Computed values

- Be3 Mg1 Po4 in P-43m: PBEsol mean electron mass 0.09 electron masses
- AgZnNbO4 in I-4, +0.75% biaxial strain in the (001) plane: SG4 mean electron mass 0.61 electron masses
- Ag2 Cl6 Na1 P1 in R3: rev-vdW-DF2 mean electron mass 1.34 electron masses
- F1 Ga1 N1 in C2/m: r²SCAN+rVV10 mean electron mass 0.79 electron masses
- Cu2InGaO4 in P-6m2: BEEF-vdW mean electron mass 0.43 electron masses
- C14H8Se2 in P21/c, cell parameters taken from C14H8S2: r2SCAN mean electron mass 1.93 electron masses
- Br6 Ge1 Sb1 Tl1 in P312: SCAN+rVV10 mean electron mass 0.51 electron masses
- C28H14O6 in P21/c: PBEsol+D3 mean electron mass 2.61 electron masses
- Cs2 F6 Li1 N1 in Fm-3m, P = 6 GPa: GLLB-SC mean electron mass 3.47 electron masses
- Li2MgCl4 in Cmmm, on the lattice of Li2MgBr4: r2SCAN mean electron mass 0.44 electron masses
- In2 S4 Sr1 in I422: PBEsol mean electron mass 0.27 electron masses
- I1 Li6 O5 P1 in F-43m, +3% biaxial (001) strain at constant perpendicular cell length: HSE06 mean electron mass 0.50 electron masses
- Bi1 O4 Sc1 in Cmmm, P = 4 GPa: LMBJ mean electron mass 0.37 electron masses
- Br1 Cl5 Cs2 Ni1 in I4mm, -1.2% isotropic strain within the (001) plane: HSE06 mean electron mass 1.16 electron masses
- Cd1 Cl1 I1 in P21/m, ε = +3.6% along [001], all other strain components zero: r²SCAN+D3(BJ) mean electron mass 0.33 electron masses
- BeO in P42/mnm, +1% biaxial strain in the (100) plane: HSE06 mean electron mass 0.57 electron masses
- ordered Fr2KI0.5Cl2.5 in P-3m1: r2SCAN mean electron mass 0.43 electron masses
- CsAg2CdF5 in Immm: LDA mean electron mass 0.39 electron masses
- Hg1 Se1 in Pnma: rev-vdW-DF2 mean electron mass 0.25 electron masses [lab value: Hg1 Se1 (zinc blende, F-43m): electron mass = 0.03 m_e]
- Li2 Na1 Rh3 S6 in R-3: r2SCAN (remark: doubtful) mean electron mass 0.61 electron masses
- S8 Ti1 W2 in P-3m1: MS0 mean electron mass 1.03 electron masses
- cinnabar (HgS) in P3221, at 1.5 GPa: TPSS mean electron mass 0.66 electron masses [lab value: HgS (β, F-43m) at ambient pressure: electron mass = 0.028 m_e]
- Sb4TeSe3Cl4 in P3m1, on the lattice of Sb4TeSe3Br4: rVV10 mean electron mass 0.25 electron masses
- Ac1 Ba2 I2 La1 O4 in Cm: r2SCAN (remark: doubtful) mean electron mass 0.52 electron masses
- C6 Co1 Cs2 N6 Na1 in Fm-3m: r2SCAN (remark: doubtful: two programs disagree under PBEsol) mean electron mass 6.49 electron masses
- S4 Sb1 Sr1 in P-1: PBEsol mean electron mass 0.46 electron masses
- C6H4Br2S in P21/c: r²SCAN+D3(BJ) (remark: doubtful) mean electron mass 3.65 electron masses
- Hg1 Li2 S1 Se3 Si1 in P1, ordered P1 structure with 50% unlike-atom pairs: r2SCAN mean electron mass 0.21 electron masses
- Mg1 Se2 Te4 Zn5 in P3m1, +2.4% biaxial (0001) strain at constant perpendicular cell length: GLLB-SC mean electron mass 0.13 electron masses
- Al1 Cu1 Te4 Zn2 in Ama2: PBEsol mean electron mass 0.12 electron masses
- ordered Ga0.625Al0.375Se0.875S0.125 in P3m1, P = 2 GPa: r2SCAN mean electron mass 0.59 electron masses
- Ba3 O9 Sn2 Zr1 in P4/mmm, P = 3 GPa: optB88-vdW mean electron mass 0.25 electron masses